We ran r2SCAN on an O atom (bonded to 1 In and 3 Zn; 3.94 Å from the defect) at interstitial H (charge -1; as H on metal; nearest metals Ga at 1.8 Å, In at 1.9 Å, Ga at 2.6 Å, In at 2.8 Å and Zn at 3.5 Å) in amorphous InGaZnO4 quenched at 3 K/ps (remark: such values missed their lab check; a learned potential made the glass; usually not the lowest form at this charge; includes a lasting rearrangement of the glass; the sign means little, as η is near 1) and found that its ¹⁷O NMR quadrupolar coupling parameter C_Q is -2.43 MHz and its quadrupole asymmetry parameter η is 0.98.
When an In atom (neighbours O at 2.06, 2.13, 2.25 and 2.54 Å; H at 1.71 Å; nearest metal Zn at 3.05 Å; 1.71 Å from the defect) at an O vacancy with one H 2.8 Å away (charge -1; as H on metal; the missing O was bonded to 4 In; the metals nearest to the vacant site are In at 1.7 Å, In at 2.0 Å, In at 2.2 Å, In at 2.4 Å and Ga at 3.4 Å) in a-InGaZnO (In:Ga:Zn = 3:2:1) is calculated with r2SCAN (remark: such values missed their lab check, which had only other elements; a learned potential made the glass; it may ionize in a larger cell; metals trap two of the electrons, and in HSE06 such forms are almost never as stable as charge +1), the ¹¹⁵In NQCC (C_Q) is -525 MHz and the quadrupole asymmetry parameter η is 0.36.
When breaking of the Si-O bond of Si(OH)2-O in ring Si(OH)2O(SiH2O)2 (strained SiO2 cluster) by water, with H3PO4 assisting, in aqueous solution (plus 3 explicit H2O, etchant conc. 1 M, proceeding associatively) is calculated with ωB97M-V/C-PCM//B3LYP-D4 (remark: this method missed its lab check), the relative Gibbs energy of the pre-reactive complex (25 °C, separated reactants as zero) is 21.8 kJ/mol and the Gibbs free energy of the first intermediate (adduct) relative to the separated reactants at 25 °C is 48.9 kJ/mol.
When a Zn atom (bonded to 4 O; 3.49 Å from the defect) at interstitial H (charge -1; as H on metal; nearest metals Zn at 1.7 Å, Zn at 1.7 Å, Zn at 2.2 Å, Zn at 2.8 Å and Zn at 3.4 Å) in a-GaZnO (Ga:Zn = 1:5) is calculated with HSE06 on r2SCAN geometries (remark: such values missed their lab check; a learned potential made the glass; usually not the lowest form at this charge; the sign means little, as η is near 1), the zinc-67 quadrupolar coupling C_Q is 19.7 MHz.
We ran r2SCAN-D4/SMD//B3LYP-D4 with no outer waters on the aqueous conversion of [La(C2H3O2)2(H2O)5]⁺ (distorted capped square antiprismatic, singlet, ligand bound by 4 carboxyl O) to [La(C2H3O2)2(H2O)6]⁺ (capped square antiprismatic, singlet, ligand bound by 3 carboxyl O) (balanced by liquid water; ligand, in any protonation state: acetate) (remark: not checked against measurements) and found that its ΔG° at 25 °C is 2.6 kJ/mol.
When the gas-phase reaction Ti(OMe)3(OEt) → Ti(OMe)3 + OEt is calculated with a collision-limit estimate on PBE0-D3(BJ) (remark: not checked against measurements), the common logarithm of an upper bound on the high-pressure-limit rate constant in s⁻¹ at 200 °C is -20.7, the common logarithm of an upper bound on the high-pressure-limit rate constant in s⁻¹ at 300 °C is -13.5 and the common logarithm of an upper bound on the high-pressure-limit rate constant in s⁻¹ at 400 °C is -8.4.
When adsorbed SiH2Cl2 on the mixed Ru/Si-terminated (110) surface of CsCl-type RuSi with a precoverage of 14.4 Si atoms per nm² (surface cell area 0.97 nm²) is calculated with RPBE//rev-vdW-DF2 (remark: the same calculation in rev-vdW-DF2 missed its lab check on clean surfaces; an adsorbed state may be short-lived; it may split as it lands; it binds differently on the clean surface), the adsorption energy difference from the bare surface (positive if weaker) is 0.97 eV.
We ran HSE06-D3(BJ)//r2SCAN+rVV10 on the reaction Ga* + 3 CH3SH(g) → Ga vacancy holding 3 H + Ga(SCH3)3(g) at a top Ga atom (originally bonded to 3 O) on bare β-Ga2O3(010) (1.37 nm² cell) (remark: r2SCAN+rVV10 missed its lab check on which materials etch; the surface is metastable, as it has a lower form) and found that its overall reaction energy per atom removed is -3.34 eV.
We ran PBEsol on the band of the rock of SH2 bonded to Zn (mixed with the wag of SH2 bonded to Zn; 2 modes per cell) at the reacting site after the step S-H* + SiMe3(NMe2) → S-SiMe3* + HNMe2 on zincblende ZnS(110) surface with one H2S adsorbed per surface Zn atom and 1/3 of the molecules dissociated to SH + H (cell area 1.2 nm²) (remark: not checked against measurements; the product may have lower forms; rough, from few k-points) and found that its IR intensity per cell summed over both in-plane directions is 36 km/mol.
We ran harmonic transition-state theory on rev-vdW-DF2 on SiH3N(CH3)2* → SiH2N(CH3)2* + H* on NiSi2(111), Si-terminated, 1.7 PF3 nm⁻² precoverage (surface cell area 1.15 nm²) (remark: this method missed its lab check on clean surfaces' barriers; the barrier may be too high, as the path starts above the reactants' lowest state; the saddle has no imaginary mode on a rigid slab; any barrier to entering the layer is left out; may be too fast, as any rise to the separated fragments isn't counted) and found that its log10 of the reactive sticking probability at 300 °C, assuming no blocking by the layer is -0.1.
When rock-salt MgO with 1 Ti for Mg and 2 Li for Mg in 16 formula units (lowest arrangement found, stress-free, space group I4/mmm, pseudocubic axes a ≤ b ≤ c) is calculated with PBEsol on r2SCAN+rVV10 geometries (remark: this method missed its lab check), the optical dielectric constant along the a axis is 3.47, the b-axis optical permittivity is 3.46 and the high-frequency dielectric constant along c is 3.46.
When the point defect K_Al in wurtzite AlN (P63mc) (total magnetization (μB): 1 for q = -1, 0 for q = -2) is calculated with HISS (remark: from an extrapolated curve; such barriers missed their lab check, and real ones can be far lower), the height of the crossing point above the initial-state minimum in the configuration coordinate diagram, hole capture at q = -2 is 0.87 eV.
When a Ga atom (neighbours O at 1.90, 1.98, 1.99, 2.03, 2.05 and 2.11 Å; nearest metal In at 3.04 Å; 2.22 Å from the defect) at interstitial H (charge +1; as a hydroxyl; nearest metals Ga at 2.2 Å, In at 2.6 Å, In at 3.0 Å, Ga at 3.1 Å and In at 3.2 Å) in a-InGaO (In:Ga = 3:1) is calculated with LAK ΔSCF on r2SCAN geometries (remark: not checked against measurements; a learned potential made the glass; without the cell's charged background, about 0.2 eV higher per unit of positive charge), the Ga 2p core-level shift (CLS) from the mean Ga binding energy in the pristine film is 0.15 eV.
We ran DD-RSH-CAM on Ag on Y's site in rhombohedral YOF (R-3m) and found that its shortest Ag–O bond length, q = -2 is 2.43 Å, its off-centre displacement of the Ag atom at charge -2 is 0.08 Å, its shortest Ag–O bond length, q = -4 is 2.58 Å and its off-centre displacement of the Ag atom at charge -4 is 0.80 Å.
When the band of the antisymmetric N-H stretch of hydrogen-bonded NH2 bonded to Si (one mode per cell) at the reacting site after the step N-H* + HfCl4 → N-HfCl3* + HCl on a-Si3N4 surface model with NH2 and NH terminations (areal densities of 4.3 and 4.3 nm⁻², respectively) (cell area 1.2 nm²) is calculated with r2SCAN+rVV10 (remark: not checked against measurements; one small patch, and a learned potential made the glass; the product may have lower forms), the out-of-plane IR intensity per cell is 6.8 km/mol.
We ran RPBE on a silicon adatom on iron (100) and found that its adatom–surface-atom exchange energy is 0.190 eV.
We ran PBEsol on the band of the bend of OH bonded to two Hf (the highest in wavenumber of 4 such; one mode per cell) at the reacting site after the step O-H* + SiCl4 → O-SiCl3* + HCl on hydroxylated monoclinic HfO2(-111), with 2.3 terminal OH and 2.3 bridging OH per nm² (1.3 nm² cell) (remark: not checked against measurements; the product may have lower forms; rough, from few k-points) and found that its IR intensity per cell summed over both in-plane directions is 110 km/mol.
We ran harmonic transition-state theory on RPBE//rev-vdW-DF2 on the surface reaction CHC* → C2* + H* over η2-CuAl(001) (Al/Cu termination, b < c < a setting) and found that its log10 kf(200 °C) in s⁻¹ is 1.4, its log10 kf(300 °C) in s⁻¹ is 3.3, its log10 kf(400 °C) in s⁻¹ is 4.6 and its log10 of the site-normalized backward rate constant in s⁻¹ at unit coverages, 300 °C is 6.6.
We ran r2SCAN on a Ge vacancy near the interface of HfO2/SiO2 on Si0.75Ge0.25(001) strained to Si (1.7 Å into the Si0.75Ge0.25 from interface 4, the lower (001) face of Si0.75Ge0.25 against SiO2, at a site bonded to 4 Si, Fermi level at the VBM of Si0.75Ge0.25, against Ge) (remark: one site in one model; the defect moves or rebonds away from this site; not checked against measurements) and found that its E^f (q = +1) is 2.25 eV and its E^f (q = -2) is 3.05 eV.
When the band of the Si-O stretch of O bonded to Hf and Si (mixed with the Hf-O stretch of O bonded to Hf and Si; motion of the slab's own bonds; one mode per cell) at the reacting site after the step O-Hf(C5H5)(OH)2* + H2O → O-Hf(OH)3* + CpH (earlier: HfCp(NMe2)3 binds at O-H and loses NMe2 as HNMe2, then H2O replaces the grafted group's NMe2 with OH, releasing HNMe2 (twice)) on (101)-oriented alpha-cristobalite SiO2 with 4.9 Q3 Si-OH surface sites per nm² (cell area 1.6 nm²) is calculated with r2SCAN+rVV10 (remark: not checked against measurements; the product may have lower forms), the out-of-plane IR intensity per cell is 190 km/mol.
When Mo((CH3)3CN)2Cl2* → Mo((CH3)3CN)2Cl* + Cl* on Mo(110) with 24.0 B nm⁻² preadsorbed (surface cell area 1.75 nm²) is calculated with harmonic transition-state theory on optB88-vdW//rev-vdW-DF2 (remark: the same calculation in rev-vdW-DF2 missed its lab check on clean surfaces' barriers; the barrier may be far too high, as the path may not begin at the reactant's lowest pose; the search may have missed a lower arrangement of the layer; no saddle was found on the path; may be too fast, as any rise to the separated fragments isn't counted), the log₁₀ of the surface reaction probability per collision from the gas phase at 300 °C is 0.0.
We ran transition-state theory on RPBE//r2SCAN+rVV10 on the ligand transfer F* + SiCl4 → Cl* + SiFCl3, which hands Cl to a top Al atom (originally bonded to 2 O and 2 F; already with 1 Cl in place of as many F) on F-terminated α-Al2O3(0001) (10.2 F/nm²) (1.37 nm² surface cell) (remark: r2SCAN+rVV10 missed its lab check on barriers; a lower path may exist; the starting surface has a lower form) and found that its log10 of the rate per vacant site in s⁻¹ for barrier crossing from the gas phase, 1 Torr and 150 °C is -30.2, its log10 of the rate per vacant site in s⁻¹ for barrier crossing from the gas phase, 1 Torr and 250 °C is -24.3 and its log10 of the rate per vacant site in s⁻¹ for barrier crossing from the gas phase, 1 Torr and 350 °C is -20.2.
When a Ga atom (with a share of the trapped electrons; neighbours O at 1.86 and 1.94 Å; H at 1.59 Å; nearest metal Zn at 2.39 Å; 1.39 Å from the defect) at an O vacancy with one H 2.4 Å away (charge -1; as H on metal; the missing O was bonded to 1 Ga and 2 Zn; the metals nearest to the vacant site are Ga at 1.4 Å, Zn at 1.6 Å, Zn at 1.7 Å, Ga at 3.3 Å and Ga at 3.4 Å) in a-GaZnO (Ga:Zn = 1:1) is calculated with r2SCAN (remark: a learned potential made the glass; metals trap two of the electrons), the number of s electrons gained within the atom's sphere on introducing the defect is 0.11.
We ran r2SCAN on PBEsol geometries on antisite disorder in CoSi2 (Fm-3m) (long-range order parameter 0.89, where 1 is ordered and 0 random, begun with parallel moments) (remark: this functional tends to overestimate metals' moments) and found that its N(EF) is 0.29 states/(eV atom) and its E − E_perfect per atom is 0.074 eV atom⁻¹.
When interstitial O near the orthorhombic HfO2(100)/amorphous SiO2 interface (0.1 Å into the orthorhombic HfO2 from interface 1, bonded to 4 Hf at charge +1, bonded to 3 Hf at charge -2) is calculated with TASK (remark: one site in one model; a metastable level in HSE06; its depth differs with its charge; the same calculation in HSE06 missed its lab check), the Fermi energy, from the orthorhombic HfO2 VBM, at which charge states -1 and -2 are equally stable is 1.23 eV.
When a C atom (in C6H14N; bonded to H, N and 2 C; one of 2 alike) of the adsorbed product of the step SiH3(NiPr2) → SiH3* + NiPr2* on adsorbate-free W(110) (0.88 nm⁻² coverage) is calculated with PBEsol ΔSCF on r2SCAN+rVV10 geometries (remark: its lab check passed, but had no case like this; the product may have lower forms), the C 1s BE (vs. EF, one-point calibration to experiment) is 285.56 eV.
When a-In-Ga-Sn-O (In:Ga:Sn = 1:1:1) containing an H_i defect (two H–Sn bonds (1.71 Å, 2.07 Å), first O neighbour of H at 2.47 Å, defect in the -1 charge state) is calculated with r2SCAN (remark: a learned potential made the glass; this method's wavenumbers just missed their lab check), the frequency of the highest harmonic H mode is 1915 cm⁻¹ and the Bader charge on H is -0.37 e.
When Sn on Zn's site with added H near the interface of amorphous Al2O3 on ZnO(11-20) (2.3 Å from interface 1 on the ZnO side) is calculated with TASK (remark: one site in one model; one charge is only metastable; the same calculation in HSE06 missed its lab check), the E(+3/+2) − EV, with EV of ZnO is 2.26 eV.
When H_i–Hf_Ge in hexagonal GeO2 (charge 0, spin 1/2, about C1 symmetry, nucleus: O with 2 Ge at 1.73 to 1.80 Å, 1.8 Å from the atom with the most spin) is calculated with HSE06 (remark: this charge is never the stable one), the net p-electron spin within the atom's projector augmented-wave sphere is 0.118 electrons.
When H_i–Mo_W in tungstenite (WS2) (P63/mmc) (2H polytype, at the measured lattice, charge -1, atom: S with 2 W at 2.39 to 2.41 Å and 1 Mo at 2.41 Å, 2.4 Å from the defect) is calculated with PBEsol ΔSCF on r2SCAN geometries (remark: such values missed their lab check, which had only other elements), the S 2p core-level shift relative to the perfect crystal is -0.57 eV.
When a Ga atom (bonded to 5 O; 2.75 Å from the defect) at an O vacancy with one H 3.2 Å away (charge -1; as H on metal; the missing O was bonded to 1 In, 1 Ga and 2 Zn; the metals nearest to the vacant site are Ga at 1.5 Å, In at 1.9 Å, Zn at 2.2 Å, In at 3.0 Å and In at 3.6 Å) in a-InGaZnO (In:Ga:Zn = 2:1:2) is calculated with HSE06 on r2SCAN geometries (remark: such values missed their lab check; a learned potential made the glass; metals trap two of the electrons, and in HSE06 such forms are almost never as stable as charge +1), the nuclear quadrupole coupling constant C_Q of ⁷¹Ga is 24.2 MHz.
We ran transition-state theory with Eckart tunneling on ωB97M-V//ωB97X-D3(BJ) on the gas-phase abstraction by OH from the iridium dicarbonyl Ir(EtCp)(CO)2, yielding Ir(cyclo[C(CHCH3)CHCHCHCH])(CO)2 and H2O (remark: not checked against measurements; overstated, as the saddle lies below the reactants) and found that its log₁₀ of the second-order rate constant (cm³ molecule⁻¹ s⁻¹) in the infinite-pressure limit at 100 °C is -11.9, its log₁₀ of the second-order rate constant (cm³ molecule⁻¹ s⁻¹) in the infinite-pressure limit at 200 °C is -12.1, its log₁₀ of the second-order rate constant (cm³ molecule⁻¹ s⁻¹) in the infinite-pressure limit at 300 °C is -12.3 and its log₁₀ of the second-order rate constant (cm³ molecule⁻¹ s⁻¹) in the infinite-pressure limit at 400 °C is -12.4.